Computed values

rev-vdW-DF2 predicts that the band of the Si-O stretch of OH bonded to Si (the higher in wavenumber of 2 such; 3 modes per cell) at the reacting site after the step O-SiMe3* + Sn(NMe2)4 → O-Sn(NMe2)3* + SiMe3(NMe2) (earlier: SiMe3(NMe2) binds at O-H and loses NMe2 as HNMe2) on α-cristobalite SiO2(101) with 4.9 single silanols per nm² (1.6 nm² cell) (remark: the product may have lower forms) has an average length of the stretching bonds of 1.625 Å.